DFT results

B3LYP-D4/C-PCM predicts that the second saddle point for aqueous scission of the Si-N bond in Si(NHSiH3)2(NH2)-NH2 by HF in the presence of H3PO4 (silicon nitride cluster model) (3 further explicit waters, etchant at 1 mol/L, its parts already together, associative path; at this point: Si-N breaks) has a silicon–nitrogen separation along the bond to the leaving group of 3.168 Å and an imaginary-mode frequency νi (magnitude) of 66 cm-1.
B3LYP-D4/C-PCM gives the first transition state in the aqueous cleavage of the Si-N bond of Si(NH2)F2-N(SiH3)2 (a cluster model of silicon nitride) by H2F3⁻ (3 further explicit waters, etchant at 1 mol/L, associative path; at this point: Si-F forms and H transfer) a silicon–nitrogen separation along the bond to the leaving group of 1.705 Å, an imaginary-mode frequency νi (magnitude) of 120 cm-1, an internuclear distance of the nascent Si–F bond of 2.561 Å and a forming bond–leaving group bond angle of 80 °.
B3LYP-D4/C-PCM gives the third intermediate in the aqueous cleavage of the Si-N bond of Si(OH)3-NHSiH3 (a cluster model of silicon nitride) by F⁻ (4 further explicit waters, etchant at 1 mol/L, associative path; at this point: adduct) a silicon–nitrogen separation along the bond to the leaving group of 2.089 Å, a Si–F bond distance (new bond) of 1.720 Å and a ∠(new bond, bond to LG) of 171 °.
B3LYP-D4/C-PCM predicts that the third intermediate in the aqueous cleavage of the Si-N bond of SiF3-N(SiH3)2 (a cluster model of silicon nitride) by acid hydrolysis with H3O⁺ (6 further explicit waters, etchant at 1 mol/L, associative path; at this point: adduct) has a silicon–nitrogen separation along the bond to the leaving group of 1.951 Å, a Si–O bond distance (new bond) of 1.653 Å and a ∠(new bond, bond to LG) of 88 °.